{"compound": "CaNb2O4", "space_group": "Pbcn", "method": "r²SCAN", "shear modulus [GPa]": 74, "Young's modulus [GPa]": 192}